DFT results

| crystal | space group | theory | result |
|---|---|---|---|
| Zr2Ni4Al3 | Cmce, No. 64 | r2SCAN | interband ε2 (3 eV) 12; interband ε2 (5 eV) 8.9 |
| Sc2PdIn | P4/mmm, No. 123 | r2SCAN | interband ε2 (0.5 eV) 33; interband ε2 (0.75 eV) 20; interband ε2 (1 eV) 15; interband ε2 (1.25 eV) 15; interband ε2 (1.5 eV) 14; interband ε2 (2 eV) 11 |
| Sc3PdN | Pm-3m, No. 221 | r2SCAN | interband ε2 (0.5 eV) 63; interband ε2 (0.75 eV) 23; interband ε2 (1 eV) 12; interband ε2 (1.25 eV) 10; interband ε2 (1.5 eV) 8.4; interband ε2 (2 eV) 12 |
| La5RuTe2 | Pbam | r2SCAN+rVV10 | interband ε2 (0.5 eV) 102; interband ε2 (0.75 eV) 54; interband ε2 (1 eV) 35; interband ε2 (1.25 eV) 23; interband ε2 (1.5 eV) 16; interband ε2 (2 eV) 13 |